DFT results

## Tl2CsScF6 [I4/m, no. 87]
PBEsol results
conduction-band effective mass: 0.53 mₑ

## Mg2ScNbO6 [P4/mmm, no. 123]
PW91 results
conduction-band effective mass: 0.29 mₑ

## FeCoSn2 [P6/mmm, no. 191], ε_biax = +2.4% in the (0001) plane
PBE results
net magnetic moment μ: 0.46 μB per atom

## Ga2AlPAs2 [P3m1, no. 156], ε_biax = -0.5% in the (0001) plane
HSE06@PBE results
theoretical band gap E_g: 1.60 eV